According to ωB97M-V//r2SCAN+rVV10, SiMe3(NHSiMe3) adsorbed on fluorinated α-Al2O3(0001), with 15.3 bridging F per nm² (coverage 0.73 per nm², intact) (remark: not checked against measurements) has an adsorption energy E$_{ads}$ (negative = exothermic) of -0.51 eV.

According to optB88-vdW//rev-vdW-DF2, CH$_{3}$C(CH$_{2}$)CH$_{3}$ on Mo/N-terminated β-Mo$_{2}$N(001) (remark: the same calculation in rev-vdW-DF2 missed its lab check) has an E$_{ads}$ (negative if bound) of -1.44 eV and a formation energy ΔE$_{f}$ with respect to gaseous CH$_{4}$ and H$_{2}$ of 1.83 eV.

According to ωB97M-V//r2SCAN+rVV10, GaEt3 adsorbed on fluorinated monoclinic HfO2(001), with 7.6 bridging F per nm² (coverage 0.95 per nm², intact) (remark: not checked against measurements; one of several forms of this termination; the surface is metastable, as it has a lower form) has an adsorption energy E$_{ads}$ (negative = exothermic) of -1.48 eV.

According to RPBE-D3//r2SCAN+rVV10, CH3F adsorbed on Si(111), with one H on each top Si atom (coverage 0.87 per nm², intact) (remark: not checked against measurements) has an adsorption energy E$_{ads}$ (negative = exothermic) of -0.12 eV.

According to RPBE-D3//r2SCAN+rVV10, TiF$_{4}$ on β-Si$_{3}$N$_{4}$(0001) with surface coverages of 6.0 NH$_{2}$/nm² and 6.0 NH/nm² (coverage 0.67 per nm², intact) (remark: not checked against measurements) has an adsorption energy E$_{ads}$ (negative = exothermic) of -1.08 eV.

According to HSE06-D3//r2SCAN+rVV10, HfCl4 adsorbed on bare bixbyite Y2O3(111) (coverage 0.52 per nm², intact) (remark: not checked against measurements; at best metastable, as a reacted form is lower in r2SCAN+rVV10) has an adsorption energy E$_{ads}$ (negative = exothermic) of -4.14 eV.

At the r2SCAN+rVV10 level, Ti(NMe2)4 adsorbed on hydroxylated monoclinic ZrO2(-111), with 4.5 bridging OH per nm² (coverage 0.75 per nm², intact) (remark: not checked against measurements; a bond of the surface opens) shows an adsorption energy E$_{ads}$ (negative = exothermic) of -1.71 eV.

According to ωB97M-V//r2SCAN+rVV10, SiMe3(NMe2) adsorbed on α-quartz SiO2(0001) with 9.7 geminal silanols per nm² (coverage 0.70 per nm², intact) (remark: the same calculation in r2SCAN+rVV10 missed its lab check) has an adsorption energy E$_{ads}$ (negative = exothermic) of -0.72 eV.